Computed values

Crystal	Symmetry	System	Theory	Remark	Substitution energy [eV]
Ga5PAs3Sb	No. 160	Te at the As position (TeAs) (site 1 of 3), substitution level 1/12	r²SCAN	doubtful	1.0
β-V2O5	No. 11	Ag at the vanadium position (Ag_V) (4-fold site), substitution level 1/8	r2SCAN+D3(BJ)	-	10.8
SnIn2ZnAs4	No. 121	P at the As position (PAs), substitution level 1/16	PBEsol	-	0.0
Cd7S6Se	R3m	Te substituting for S (site 2 of 6), 1 in 18	PET-OMAD-S (machine-learned potential)	-	0.7
Sn4S3Se3Te2	No. 6	P at the S position (PS) (site 3 of 3), substitution level 1/6	LDA	doubtful: it includes the strain energy of another functional's geometry	1.3
Zn3S2Se	No. 115	P at the S position (PS) (site 2 of 2), substitution level 1/16	PET-OMat-S (machine-learned potential)	-	1.8
AlIn4Sb5	No. 82	Cd at the Al position (CdAl), substitution level 1/4	vdW-DF2	doubtful: it includes the strain energy of another functional's geometry	0.8
NiRu3Sc2	No. 166	Zr at the Sc position (ZrSc), substitution level 1/8	r²SCAN	-	0.1
HgZnSe2	P-4m2	Ag substituting for Zn, 1 in 8	r2SCAN+SOC	doubtful: it includes the strain energy of another functional's geometry	1.9
rock-salt ZrC	No. 225	Li at the Zr position (LiZr), substitution level 1/16	r²SCAN	-	6.2
CaY2ZrO6	R3	La substituting for Y (site 2 of 2), 1 in 8	r²SCAN	-	0.5
zinc-blende ZnS	F-43m	Ir substituting for Zn, 1 in 16	vdW-DF	doubtful: it includes the strain energy of another functional's geometry	3.8